DFT results

- gaseous Mo(N(CH3)2)3(HCOO): r2SCAN-D4//ωB97X-D3(BJ) E_T − E_S 0.3 kJ/mol
- gaseous Ni(Me-amd)(HCOO), Me-amd: N,N'-dimethylacetamidinate: PBE0-D3(BJ)//ωB97X-D3(BJ) (remark: spin-contaminated) E_T − E_S 2.0 kJ/mol
- gaseous NiH(GeH3)Cl2: PBE0-D3(BJ)//ωB97X-D3(BJ) (remark: spin-contaminated; a species has a lower, rearranged form) E_T − E_S 9.9 kJ/mol
- gaseous MoCpBr(CO)2: r2SCAN-D4//ωB97X-D3(BJ) E_T − E_S 6.6 kJ/mol
- gaseous Ir(N(CH3)2)Cl2: ωB97M-V//ωB97X-D3(BJ) (remark: strong spin-orbit coupling is left out) E_T − E_S 24.5 kJ/mol